reaction C2* → 2 C* on Co/Si-terminated CoSi(100) precovered with 15.4 Si per nm², slab cell with a surface area of 1.17 nm² by RPBE//rev-vdW-DF2 (remark: the surface itself rearranges; the layer rearranges into a higher form than its reference, and a lower one may exist) => activation barrier relative to the adsorbed reactant 1.06 eV, reverse barrier height, E_b,rev, from products at infinite separation on the surface 1.69 eV, transition-state energy relative to that on the clean surface, both referenced to the gas phase -1.54 eV